* Hg2Tl4Cl3F [No. 21]: PET-MAD-S 1.6 (machine-learned potential) highest phonon frequency at q = 0 for the cell used in the calculation 193.8 cm-1
* CaMgZn2Al [No. 119], (001) biaxial strain, ε = -1.5%: HSE06 theoretical VBM–CBM gap 0.0 eV